Calculated properties

ordered Mg₀.₂Zn₀.₈S (space group #156) by r²SCAN => ΔH_f -1.10 eV per atom
HgCu₄Gd (space group #216), (211) slab by r²SCAN => surface energy σ 1.49 J/m2
Pb7CdTi8O24 (space group Pm-3m) by r²SCAN => optical dielectric constant calculated with r2SCAN 7.49
Zr₃TeCl₇ (space group #156) by r2SCAN+rVV10 => shear modulus of elasticity 9 GPa, Young's modulus of elasticity 23 GPa
NiNbB₂ (space group #62), (101) slab, ISPIN = 1 by r²SCAN => vacuum work function 4.42 eV
VTiP (space group #62), (112) slab by r²SCAN => vacuum work function 4.05 eV
CrYTeO₆ (space group #163) by HSE => computed VBM–CBM gap 4.48 eV
ordered In₀.₁₂₅Ga₀.₈₇₅Sb (space group #216), Bᵢ by r2SCAN+rVV10 => binding energy (BE) of one additional B atom -3.67 eV, ΔV on adding one B atom 31.0 Å³
ordered Hf₀.₂₅Ti₀.₇₅C (space group #221), neutral V_C by r²SCAN => vacancy-induced Δμ_tot 0.00 μB
magnesium telluride (space group #216), (110) slab by band alignment in G0W0 (on r2SCAN's bands) => ionization energy (G0W0) 7.25 eV, electron affinity from one-shot GW 3.08 eV, one-shot GW hole barrier ΔE_v from TiO₂ (rutile) -0.93 eV, G0W0 quasiparticle barrier height min(Φ_e, Φ_h) from TiO₂ (rutile) -0.93 eV, CBO vs rutile TiO₂ (G0W0, most stable facet) 1.70 eV
ordered Mg₀.₅Zn₀.₅SnAs₂ (space group #82), Ir_Sn by r2SCAN+rVV10, against HSE06's band edges => defect donor level below the conduction band edge 0.54 eV, acceptor ionization energy 0.78 eV, ionization energy of the deepest defect level, measured from the nearer band edge 0.44 eV, peak emission energy E_em of the defect 0.39 eV, classical energy barrier to non-radiative capture at the defect 0.26 eV
Au₄ZrSc (space group #123), (111) slab by r²SCAN => surface energy σ 1.41 J/m2